Calculated properties

DFT-PBE gives Cu2Al3 (10-11) [R-3m, #166] (4.9 Å slab) a vacuum work function of 4.24 eV.